First-principles data

| Crystal | Space group | Case | Theory | Remark | Result |
|---|---|---|---|---|---|
| OsBiSe(010) surface | #14 | thickness t = 12.8 Å | HISS | - | theoretical smallest direct gap 1.048 eV |
| ZrNiB₄ | #65 | - | PET-OMat-S (machine-learned potential) | - | energy of formation -0.6 eV/atom |
| hexagonal YGaO₃ | #185 | Se_Ga defect, 1 out of 6 | r2SCAN | doubtful: differences from other cells or methods may come from unequal k-meshes, smearings or other settings | largest spin moment on one atom 0.230 μB |
| Ba2CuF6 | Cmce | neutral F vacancy (3-fold site), 36-atom cell | HSE06 | doubtful | theoretical widest gap near the Fermi level 2.264 eV |
| CsRb2Cr3Se6 | Cm | - | LDA | - | volume 24 Å³/atom |
| HgZn₄Te₅ | #119 | - | DD-RSH-CAM | - | theoretical widest gap near the Fermi level 1.842 eV; theoretical gap between filled and empty levels 1.842 eV |
| ilmenite LiNbO₃ | - | In_Nb defect, 1 out of 8 | N12 | doubtful: it includes the strain energy of another functional's geometry | substitution energy 9.0 eV |
| La₃Rh₉B₂Ge | #164 | - | HSE06 | - | energy of formation -0.9 eV/atom |
| PdAgCu4Sn2 | Pm | neutral Sn-on-Cu antisite (site 1 of 4), 32-atom cell, from the pure elements | HSE06 | doubtful: it includes the strain energy of another functional's geometry | defect formation energy 0.8 eV |
| TaVN | #156 | Va_N⁰ defect, 27 atoms per supercell | OFR2 | - | density of states within about 0.4 eV of the Fermi level 0.624 states/eV per atom |
| Hf₂CoN₂ | #69 | - | HSE06 | - | theoretical band gap 0.0 eV |
| Cd₅Se₄Te | #82 | - | bond-order (force field) | - | volume 29 Å³/atom |
| Au5Ag6Zn | Immm | - | PBEsol | - | theoretical band gap 0.0 eV |
| CoPSe | Pbca | - | SevenNet-0 (machine-learned potential) | - | volume 15 Å³/atom |
| PuOs₂Si₂(100) surface | #139 | thickness t = 8.2 Å | LDA | - | surface energy 2.6 J/m2 |
| Sr₂Au₃Ag(010) surface | #8 | thickness t = 9.4 Å | HSE06 | - | theoretical band gap 0.0 eV |
| Ba2Bi | I4/mmm | - | WC | - | density of states within about 0.2 eV of the Fermi level 0.511 states/eV per atom |
| CaHgI₂(11-20) surface | #166 | thickness t = 15.4 Å | HSEsol | - | electron affinity 2.2 eV |
| ZrCu2Ga | Fm-3m | (110) surface, 6.5 Å film | PBEsol | - | theoretical band gap 0.0 eV |
| WCr₄Ga | #216 | Cd_Ga defect, 1 out of 4 | MS2 | - | density of states within about 0.4 eV of the Fermi level 0.561 states/eV per atom |
| Co₂PdNi₂(10-11) surface | #166 | thickness t = 6.6 Å | PBEsol | - | work function 4.8 eV |
| CsMgTlF₄ | #107 | Vac_F⁰ defect (2-fold site), 35 atoms per supercell | MS2 | - | net spin moment of the cell 1 μB; largest spin moment on one atom 0.049 μB |
| W₃Te₄ | #148 | - | r2SCAN | - | energy of formation -0.1 eV/atom |
| RuBi₂O₆ | #12 | - | r2SCAN | - | density of states within about 0.4 eV of the Fermi level 0.282 states/eV per atom |